First-principles data

crystal  space group  method  remark  E_mix (ref. Cu2GeSe3 and Cu2GeTe3, both Cmc21) [meV per atom]
Cu2GeTeSe2  Cmc21  AM05  doubtful: it includes the strain energy of another functional's geometry  2.477